Compound  Space group  Case  Functional  Result
Ga1 In1 P2  P3m1  -1.5% biaxial strain in the (0001) plane  HSE  length of lattice vector a 3.942 Å; unit-cell edge length c 19.96 Å; crystallographic density Dx 4.570 g cm⁻³; mean distance to the closest neighbouring atom 2.420 Å; minimum first-shell coordination distance d_min of Ga 2.363 Å; longest center-to-vertex distance in the Ga coordination polyhedron 2.401 Å
Ba2 In1 Sn1  Cm  -1.5% uniaxial strain along [100]  r²SCAN  length of lattice vector a 8.227 Å; unit-cell edge length b 4.846 Å; unit-cell edge length c 9.789 Å; crystallographic density Dx 4.503 g cm⁻³; mean distance to the closest neighbouring atom 3.179 Å; minimum first-shell coordination distance d_min of In 2.920 Å